[r2SCAN+rVV10] Na2BiSbSe4 (Imma): shear modulus = 26 GPa, Young's modulus = 66 GPa
[r2SCAN+rVV10] RbTlIn2Te4 (P4/mcc): shear modulus = 15 GPa, Young's modulus = 36 GPa